DFT results

r²SCAN gives Ba$_2$ScSbO$_6$ (space group Fm$\bar{3}$m) a ρ of 6.42 g cm⁻³, an energy relative to competing phases of -126 meV atom⁻¹ and a crystal binding energy relative to isolated atoms of 5.72 eV per atom. As measured, Ba2ScSbO6 (tetragonal) has a density of 6.54 g/cm³.
r²SCAN predicts that ThIn (space group Cmcm) has an electronic DOS g(E$_F$) of 0.836 per eV per atom.
r²SCAN gives ThZnAs$_2$ (space group P3m1) a ρ of 7.14 g cm⁻³, an energy relative to competing phases of 138 meV atom⁻¹ and a crystal binding energy relative to isolated atoms of 4.15 eV per atom.
r²SCAN predicts that Eu$_2$C$_6$S (space group P$\bar{3}$m1) has a modulus of rigidity (G) of 87 GPa and a Young's modulus of 210 GPa.